Computed values

We ran DFT (r2SCAN) on VFePtPd (100) (I-4m2) (7.5 Å film) (remark: doubtful) and found that its DOS near EF (about ±0.2 eV) is 0.849 states/eV per atom, its near-EF spin polarization is -31.70 % and its maximum local spin moment is 3.299 μB.
We ran DFT (LDA) on Cs₂HgClBr₃ (Immm) and found that its electron band mass is 0.56 m_0.
We ran MACE-MPA-0 (machine-learned potential) on Ni₂AgAl₃ (P4/mmm) and found that its incompressibility is 126 GPa.
When ordered In₀.₄Al₀.₆N (100) (C2) (14.6 Å film) is calculated with AM05, the electron affinity is 3.20 eV.
We ran SevenNet-0 (machine-learned potential) on CoPS (Pca2₁) (remark: without LO-TO splitting) and found that its highest-frequency Γ mode without LO–TO splitting is 362 1/cm.
We ran PBEsol+DMFT on Fe₅B₂Si (Fmmm) and found that its max. long-lived d moment (PM state) is 0.869 μB and its largest instantaneous d-shell magnetic moment is 1.906 μB.
We ran r²SCAN+D3(BJ)-ATM on ZrSe₂ (R-3m) and found that its electron band mass is 0.42 m_0.
We ran r²SCAN+SOC on VMoRu (101) (P4/nmm) (11.5 Å film) and found that its work function φ is 3.96 eV.
We ran DFT (PBEsol) on the neutral V_N defect in Li₄ZnN₂ (R-3m) (28-atom cell, from the pure elements) and found that its E_f is 2.12 eV.
When the (110) surface of MnFe2PdNi2 (P4/mmm) (5.5 Å film) is calculated with hybrid DFT (HSE06), the work function φ is 4.46 eV.
When the neutral V_Sr defect in SrMg₂Y (P4/mmm) (32-atom cell) is calculated with DFT (r2SCAN), the average outward displacement of the defect's nearest neighbors is -0.037 Å and the max. displacement of host atoms is 0.106 Å.
We ran hybrid DFT (HSE06) on La₂CoAuC (P4/mmm) and found that its cell volume per atom is 20.8 Å3/atom.
We ran vdW-DF-C09 on MgPd₃P (010) (P2₁/m) (5.9 Å film) (remark: doubtful: it includes the strain energy of another functional's geometry) and found that its surface energy is 1.44 J/m^2.
When FePd₆Au₅ (010) (Cmmm) (17.9 Å film) is calculated with hybrid DFT (HSE06), the magnetization M is 0.39 μB/atom.
When Bi₂O₂Se (001) (C2/c) (11.5 Å film) is calculated with hybrid DFT (HSE06), the calculated bandgap is 2.63 eV.
When the In_Sn defect in Zn₂SnGeAs₄ (I-4) (1 in 5) is calculated with rev-vdW-DF2 (remark: doubtful: it includes the strain energy of another functional's geometry), the substitutional energy is 0.11 eV.